{"compound": "amorphous HfO2 with 6.7 OH per nm²", "system": "surface O atom (bonded to 2 H and Hf; donating 2 H bonds to Cl; 0.2 Å above the adsorbate-free surface's top heavy atom) beside intact adsorbed WCl6, coverage 0.84 per nm²", "method": "PBEsol ΔSCF on r2SCAN+rVV10 geometries", "remark": "its lab check passed, but had no case like this; one small patch, and a learned potential made the glass; at best metastable, as a reacted form is lower; a bond of the surface opens", "O 1s core ionization energy (relative to the vacuum level of the surface with no adsorbate, calibrated using one experimental peak) [eV]": 537.58, "O 1s chemical shift referenced to the substrate's own O 1s line [eV]": 3.07}
{"compound": "OH-terminated α-cristobalite SiO₂(101) bearing 4.9 single Si–OH groups per square nanometer", "system": "O atom (in C4H10GaO3; bonded to H and O; donating an H bond to O) of the adsorbed product of the step O-GaEt2* + O3 → O-GaEt(CH2CH2-OOOH)* (earlier: GaEt3 binds at O-H and loses Et as C2H6), coverage 0.61 per nm²", "method": "HSE06 ΔSCF on r2SCAN+rVV10 geometries", "remark": "its lab check passed, but had no case like this; the product may have lower forms; less sure, as electrons probably drifted into a level that the hole pulls down", "O 1s core ionization energy (relative to the vacuum level of the surface with no adsorbate, calibrated using one experimental peak) [eV]": 538.83, "O 1s chemical shift referenced to the substrate's own O 1s line [eV]": 0.87}